Computed values

adsorbate-free Cu (111) facet, C atom (bonded to 3 H, and to 3 Cu of the surface) of intact adsorbed CH3, areal coverage of 1.14 per square nanometer
functional: PBEsol ΔSCF on r2SCAN+rVV10 geometries
C 1s core-level binding energy relative to EF (calibrated against one experimental peak): 283.75 eV

diamond cubic silicon, substitutional chromium impurity (Cr(Si)), total magnetization (μB): 2 for q = 0, 3 for q = -1
functional: HISS + one-dimensional multiphonon theory with HSE06 coupling
remark: may be a broken-symmetry spin state; from an extrapolated curve; such values missed their lab check badly, and real capture can be far faster
direct multiphonon electron capture cross-section at 300 K, charge state 0: 8.9e-17 cm²

hafnium lead carbide MAX phase
functional: r2SCAN + Boltzmann transport
remark: this method missed its lab check
electron-phonon resistivity at 373 K along [100]: 16.1 uOhm cm
c-axis phonon-limited resistivity at 373 K: 66.6 uOhm cm
phonon-limited electrical resistivity at 373 K, averaged over directions: 21.6 uOhm cm

gaseous CH4, name: methane
functional: ωB97M-V//ωB97X-D3(BJ)
vertical ionization energy: 14.16 eV
AIE: 12.47 eV

gaseous IrH(acac)(CH3)(CO), acac: acetylacetonate
functional: ωB97X-D3(BJ)
dipole moment μ: 3.68 D

bare (110) face of tungsten, reaction Mo(C6H6)2 → Mo(C6H6)* + C6H6* at a full inhibitor layer of butanethiol (bound by BuSH → C4H9* + S* + ½ H2; 2.7 per nm²), at a gas pressure of 10 Pa, in a 1.48 nm² simulation cell
functional: transition-state theory on rev-vdW-DF2//r2SCAN+rVV10
remark: not checked against measurements; a by-product's leaving isn't counted; a spectator ligand has slipped on or left its metal; a structure isn't fully relaxed; from a constrained structure, not a true saddle; the inhibitors move aside, over an unknown barrier; with estimated vibrations
log₁₀ of the net reaction rate per surface site (s⁻¹) at 150 °C, side reactions ignored: -16.4
log₁₀ of the net reaction rate per surface site (s⁻¹) at 250 °C, side reactions ignored: -13.5
log₁₀ of the net reaction rate per surface site (s⁻¹) at 350 °C, side reactions ignored: -11.6

SiO₂ on unstrained Si₀.₇₅Ge₀.₂₅(001), mean line of the regular Ge atoms inside the Si0.75Ge0.25 in a stack
functional: HSE06 ΔSCF
remark: one small model of the interface; the alloy is an ordered stand-in
Ge 2p binding energy relative to gas-phase GeH₄ (solid referenced to the Si₀.₇₅Ge₀.₂₅ valence band maximum, gas to the vacuum level): -7.95 eV

B3-type AlN with cation-site occupancies of 8.33% Ca and 4.17% Ta, fully relaxed Al₄₂Ca₄Ta₂N₄₈ supercell, one special quasi-random structure
functional: r2SCAN+rVV10
Q_Bader(Al), mean: 2.49 e
Q_Bader(Ta), mean: 2.49 e
Q_Bader(Ca), mean: 1.42 e
Q_Bader(N), mean: -2.40 e

bare AlN(10-10), band of the C-H stretch of CH3 bonded to Al and Si (one mode per cell) at the reacting site after the step SiMe3(NMe2) → SiMe3* + NMe2*, 0.9 nm² surface cell
functional: DFT-PBEsol
remark: not checked against measurements; the product may have lower forms
infrared intensity I⊥ (per cell, field perpendicular to the surface plane): 0.0 km/mol

the reaction NiCp2* → Ni(Cp)* + (Cp)* on Ni/Si-terminated NiSi(111)
functional: optB88-vdW//rev-vdW-DF2
remark: the same calculation in rev-vdW-DF2 missed its lab check; the saddle has no imaginary mode on a rigid slab; the saddle is mainly another motion than the bond's breaking
Ea from the adsorbed reactant: 1.35 eV
transition-state energy relative to the gas-phase reactant: -0.56 eV

gas-phase PCl₂⁺ production via e⁻ + PCl₂(SH) → PCl₂⁺ + SH + 2e⁻
functional: B2GP-PLYP-D3(BJ)//ωB97X-D3(BJ)
remark: not checked against measurements
thermodynamic threshold (T = 0 K): 11.16 eV

Si2N2O [Cmc21], vacancy of O, charge +2, atom: N with 3 Si at 1.64 to 1.77 Å, 2.7 Å from the defect
functional: HSE06 ΔSCF on r2SCAN geometries
remark: such values missed their lab check
EB(N 1s) − EB(N 1s, perfect crystal): 2.05 eV

cristobalite-like germanium diselenide [I4̄2d, no. 122], substitutional hydrogen impurity at the selenium site (H(Se)), μi = μi(pure element) for every species
functional: r2SCAN+rVV10 with HSE06 band edges
remark: not checked against measurements
formation energy with the Fermi level at midgap: 1.40 eV
energetically most favorable charge state, Fermi level halfway between VBM and CBM: -1 e

amorphous SiO2 with one OH group to six Si (modelled as Si36O75H6), reaction Si-OH + NH3 → Si-NH2 + H2O of one molecule with one Si-OH bond, at one 1.61 Å bond picked as typical, with the attacked Si bonded to 4 O, and the leaving O to 1 H and 1 Si at an angle of 123° to the bond, with the molecule beside it, before it reacts
functional: r2SCAN+rVV10
remark: the glass is a bond-switching model
r(Si_attacked–O_leaving): 1.61 angstrom
distance between the attacked Si and the N of the molecule: 4.95 angstrom
distance of the transferred hydrogen atom from the molecule's nitrogen atom: 1.02 angstrom
distance d(O–H) between the leaving and transferred atoms: 3.35 angstrom

ZrF₄(100) in the β phase, top Zr atom (originally bonded to 6 F) carrying 3 Br (the surface has 3 F fewer), 1.54 nm² supercell
functional: r2SCAN+rVV10
remark: a state may be metastable
Bader atomic charge of Zr: 2.58 e
sum of the Bader charges of the ligands: -1.67 e
outward shift of the Zr atom: 0.10 angstrom
minimum Zr-surface bond length: 2.09 angstrom
no. of Zr-surface bonds left: 4

rock salt-type Al₀.₇₅Sc₀.₂₅N:La (8.33% of cations), fully relaxed Al₃₂Sc₁₂La₄N₄₈ supercell, one special quasi-random structure
functional: DFT (r2SCAN)
remark: not checked against measurements
unit-cell edge length a: 4.371 angstrom

gas-phase reaction TiCp2(NH2)2 → TiCp2(NH2) + NH2
functional: a collision-limit estimate on ωB97M(2)//PBE0-D3(BJ)
remark: not checked against measurements
log10 of an upper bound on the high-pressure rate constant in s⁻¹ at 200 °C: -7.7
log10 of an upper bound on the high-pressure rate constant in s⁻¹ at 300 °C: -3.2
log10 of an upper bound on the high-pressure rate constant in s⁻¹ at 400 °C: -0.1

methylated a-SiO₂ slab modeling SiOCH, bearing 2.8 Si-CH₃ groups and 1.4 OH groups per nm², reaction O-[C3H9Si]* + MoO2Cl2 → O-MoOCl2(O[C3H9Si])* at a full inhibitor layer of (dimethylamino)trimethylsilane (bound by SiMe3(NMe2) + H* → SiC3H9* + C2H7N; 0.7 per nm²), surface cell area 1.45 nm²
functional: r2SCAN+rVV10
remark: one patch of a glass that a learned potential made; the slab may have a lower form
transition-state Si-O distance of the reacting pairs, shorter of the two: 1.96 angstrom
d_long(Si-O) of the reacting pairs at the TS: 1.99 angstrom
reacting Mo···O separation at the transition state: 2.23 angstrom

NbFCl₃⁺ + Cl + 2e⁻ channel in electron ionization of gaseous NbFCl₄
functional: r2SCAN-D4//ωB97X-D3(BJ)
remark: not checked against measurements
thermodynamic threshold (T = 0 K): 11.00 eV

reaction SiCH3* → CH3* + Si* on Si-terminated TiSi(210) (axes b < c < a)
functional: optB88-vdW//rev-vdW-DF2
remark: the same calculation in rev-vdW-DF2 missed its lab check
Ea from the adsorbed reactant: 0.95 eV

hydroxylated hexagonal La₂O₃(0001) surface at a coverage of 10.0 OH nm⁻², C atom (in C9H17N2Zr; bonded to 3 H and N; one of 4 alike) of the adsorbed product of the step O-H* + ZrCp(NMe2)3 → O-Zr(C5H5)(NMe2)2* + HNMe2, areal coverage of 0.83 per square nanometer
functional: r2SCAN ΔSCF on r2SCAN+rVV10 geometries
remark: its lab check passed, but had no case like this; one of several forms of this termination; the surface is metastable, as it has a lower form; the product may have lower forms; a little less sure, as it converged slowly
EB(C 1s) (adsorbate-free surface E_vac = 0, calibrated to one experimental line): 289.11 eV

HCOO on F/Ir(111) at an F precoverage of 11.6 atoms/nm², supercell area of 1.03 nm²
functional: rev-vdW-DF2
remark: this method missed its lab check on clean surfaces
E_form (ref. H₂O(g), CH₄(g), H₂(g)): 0.61 eV
adsorption energy difference from the bare surface (positive if weaker): -0.50 eV

clean Ge(100) surface in the p(2×2) buckled-dimer reconstruction, etch step (*Ge)2(*GeCl)GeCl → the surface without it + GeCl2(g) (GeCl2 leaving, with its neighbour's Cl; once the site has reacted with 1 Cl2), 1.28 nm² supercell
functional: r2SCAN+rVV10
remark: this method missed its lab check on barriers; a higher saddle may lie on the way; for the first to leave a perfect terrace; it's only for a move to another site; other bonds change too; the saddle covers only part of the step; the saddle may be that of another motion
activation barrier: 2.47 eV
reverse reaction barrier with an intermediate as the initial state: 0.64 eV
effective barrier including desorption, defined as the largest rise from any state to a later state: 3.84 eV

the gas-phase reaction Al(N(CH3)2)Cl2 → Al(N(CH3)2)Cl + Cl
functional: ωB97M-V//PBE0-D3(BJ)
remark: not checked against measurements
ΔH_rxn at 298 K: 505.8 kJ mol⁻¹

gaseous C3F3, name: trifluoropropargyl radical
functional: ωB97X-D3(BJ)
lowest Hirshfeld spin population on a single C atom: -0.06
maximum Hirshfeld spin population on a single C atom: 0.55

amorphous indium gallium oxide with an atomic In:Ga ratio of 2:1, O atom (bonded to 2 In and 2 Ga; 3.67 Å from the defect) at an O vacancy holding two H (charge +2; as one H on metal and a hydroxyl; the missing O was bonded to 3 In and 1 Ga; nearest metals In at 2.1 Å, Ga at 2.1 Å, In at 2.4 Å, In at 2.6 Å and In at 3.3 Å)
functional: LAK on r2SCAN geometries
remark: such values missed their lab check; a learned potential made the glass
¹⁷O QCC (C_Q): -1.66 MHz

D023-Ga₃Zr
functional: r2SCAN + Boltzmann transport with electron-phonon scattering
remark: this method missed its lab check on Hall coefficients for a constant mean free path; so anisotropic that a polycrystal's value can lie far from the mean
ordinary RH (B ∥ a, B → 0, 295 K): -3.44 ×10⁻¹⁰ m³/C
ordinary Hall coefficient R0 in the low-field limit (T = 295 K, H ∥ c, negative for electrons): -1.54 ×10⁻¹⁰ m³/C
ordinary Hall coefficient R0 in the weak-field limit at 295 K, averaged over directions (negative for electron-like carriers): -2.80 ×10⁻¹⁰ m³/C
phonon-limited Hall mobility at 295 K from direction-averaged transport coefficients: 22 cm² V⁻¹ s⁻¹

freestanding HfO₂ membrane with (101) faces and 8 cation layers, derived from the polar oIII polymorph (Pca2_1), polar axis ∥ c, double-sided H₂O adsorption at 3 per 36 Å² per face
functional: r2SCAN on r2SCAN+rVV10 geometries
remark: not checked against measurements; it may have no barrier to the lower form; sensitive to the arrangement of H; only metastable
vacuum level step across the film (positive-polarization side minus negative-polarization side): -3.11 eV

diamond (carbon), substitutional mercury impurity (Hg(C)), total magnetization (μB): 2 for q = 0, 1 for q = -1
functional: DFT (r2SCAN)
remark: the spin is unsure
ΔQ in the one-dimensional configuration coordinate diagram (0/-1): 0.88 amu^½ Å
largest shift in atomic position between the relaxed 0 and -1 charge states: 0.05 angstrom

the reaction CH2N* → HCN* + H* on Al-terminated Al3Ta(110)
functional: harmonic transition-state theory on r2SCAN+rVV10//rev-vdW-DF2
remark: the same calculation in rev-vdW-DF2 missed its lab check on barriers
log10 of the forward rate constant in s⁻¹ at 200 °C: -2.9
log10 of the forward rate constant in s⁻¹ at 300 °C: -0.1
log10 of the forward rate constant in s⁻¹ at 400 °C: 1.9

zinc-blende aluminum antimonide, substitutional chromium impurity at the aluminum site (Cr(Al))
functional: DD-RSH-CAM
remark: this charge state isn't settled
nearest-neighbour Cr–Sb distance, charge state +1: 2.71 angstrom
Δr(Cr) from the lattice site, q = +1: 0.14 angstrom
nearest-neighbour Cr–Sb distance, charge state 0: 2.69 angstrom
Δr(Cr) from the lattice site, q = 0: 0.06 angstrom
nearest-neighbour Cr–Sb distance, charge state -1: 2.71 angstrom
Δr(Cr) from the lattice site, q = -1: 0.01 angstrom

Ga₂O₃ with an amorphous structure, O atom (neighbours Ga at 1.76 Å (which has 4 O), Ga at 1.84 Å (4 O), Ga at 2.31 Å (5 O); 2.77 Å from the defect) at an O vacancy (charge +2; the missing O was bonded to 3 Ga; nearest metals Ga at 2.1 Å, Ga at 2.4 Å, Ga at 3.0 Å, Ga at 3.2 Å and Ga at 3.5 Å), smeared by 1 eV, energy axis anchored to the peak position measured for ZnO
functional: r2SCAN with a full core hole
remark: such values missed their lab check; a learned potential made the glass; the structure isn't a minimum in HSE06; includes a lasting rearrangement of the glass
E_onset (O K-edge, σ = 0.25 Mb): 532.16 eV
normalized first moment of the O K-edge XAS spectrum over 528–548 eV: 538.98 eV
O K-edge NEXAFS peak position (1st of 2): 533.8 eV
O K-edge XAS peak position (peak 2 of 2): 539.7 eV